Simulation summary

Q: What does DFT-r2SCAN give for hexagonal intermetallic MoRh (P-6m2)?
A: The C13 is 180.8 GPa, the C33 is 519.1 GPa, the C44 is 131.6 GPa, the ν (Hill average) is 0.326, the speed of sound (longitudinal, polycrystalline) is 6.169 km s⁻¹ and the polycrystalline shear wave velocity is 3.132 km s⁻¹.

Task: estimate the r2SCAN+D3(BJ)-ATM result for cubic Ca2 F1 N1 (Fd-3m).
Answer: electron effective mass 0.48 m_0

Task: estimate the DFT-r2SCAN result for trigonal Al1 Ga3 N2 P2 (P3m1) (lattice parameters set to Ga3AlN2As2 values).
Answer: density of states within about 0.2 eV of the Fermi energy 0.059 states/eV per atom

Q: What does DFT-PBEsol give for trigonal O2 Se1 Y2 (P-3m1) (-3% strain applied along the [11-20] axis) (remark: without LO-TO splitting)?
A: The top zone-centre optical mode is 456 cm⁻¹.

Task: estimate the DFT-PBEsol result for tetragonal vanadium rhodium silicide V2RhSi2 (P4/mbm).
Answer: density of states within about 0.2 eV of the Fermi energy 0.802 states/eV per atom, Voigt–Reuss–Hill shear modulus 113.3 GPa, VRH-averaged elastic modulus E 287.7 GPa, C11 377.0 GPa, C12 153.8 GPa and C13 156.9 GPa

Task: estimate the DFT-r2SCAN result for B2 RhAl (-3% biaxial (110) strain at constant perpendicular cell length).
Answer: density of states within about 0.2 eV of the Fermi energy 0.236 states/eV per atom, average v_F 6.215 10⁵ m/s, strain-induced change in total energy 41.52 meV per atom and avg. in-plane stress (+ = tension) -18.22 GPa

Task: estimate the DFT-HSE06 result for tetragonal intermetallic MgY2Au (P4/mmm).
Answer: θ_D from elastic constants 255.7 K

Task: estimate the DFT-PBEsol result for tetragonal intermetallic MnFe2Rh (I4/mmm) (remark: doubtful).
Answer: C12 172.8 GPa, C13 118.5 GPa, C33 281.9 GPa, C44 150.9 GPa, largest atomic spin magnetic moment 2.732 μB and ν (Hill average) 0.234

Q: What does DFT-r2SCAN give for CrB-type YSi?
A: The density of states within about 0.2 eV of the Fermi energy is 0.479 states/eV per atom and the average v_F is 4.625 10⁵ m/s.

Task: estimate the DFT-PBEsol result for monoclinic Al1 Ga3 N3 P1 (Pm) (-1.6% strain applied along the [100] axis) (remark: without LO-TO splitting).
Answer: top zone-centre optical mode 643 cm⁻¹

Task: estimate the r2SCAN+SOC result for PdPtAuCu2 (Cm) (at 10 GPa).
Answer: theoretical band gap 0.00 eV

Task: estimate the optB86b-vdW result for monoclinic intermetallic Ru2RhPt (P2/m).
Answer: V/N 14.0 A^3/atom

Q: What does DFT-r2SCAN give for tetragonal niobium sulfide NbS (I4_1md)?
A: The a-axis length is 3.323 Å, the unit-cell edge length c is 11.31 Å, the crystal density is 6.644 g/cm3 and the mean NN distance is 2.514 Å.

Task: estimate the r2SCAN+rVV10 result for trigonal Hf1 Se2 Te2 W1 (P3m1).
Answer: V/N 25.3 A^3/atom

Q: What does DFT (LDA) give for trigonal Nb1 P2 Sb2 Ti3 (P3m1)?
A: The density of states within about 0.2 eV of the Fermi energy is 0.430 states/eV per atom.

Task: estimate the DD-RSH-CAM+SOC result for rhombohedral lead tantalum oxide Pb3Ta2O8 (R-3m).
Answer: theoretical band gap 4.67 eV